| compound | symmetry | functional | D(E_F) [per eV per atom] |
|---|---|---|---|
| Ni3Pd3Pt | R-3, no. 148 | r2SCAN | 0.94 |
| WCrMnAl | F-43m | r2SCAN | 0.74 |
| Zr2TiRu3 | P4/mmm, no. 123 | r2SCAN | 0.24 |
| ScRuRhSi | F-43m, no. 216 | r2SCAN | 0.075 |
| Ti5CuZn4 | Pmma, no. 51 | r2SCAN | 0.64 |
| YGeS | P4/nmm, no. 129 | r2SCAN | 0.30 |
| YbCr2Si2 | I4/mmm, no. 139 | r2SCAN | 0.98 |
| TiRhIr6 | Fm-3m, no. 225 | r2SCAN | 0.67 |